optB88-vdW//r2SCAN+rVV10 run on bare ruthenium(0001), (3-aminopropyl)triethoxysilane adsorbed, 1.01 nm² supercell (remark: not checked against measurements; crowded by its periodic images) finished: molecular adsorption energy (negative if bound) = -2.25 eV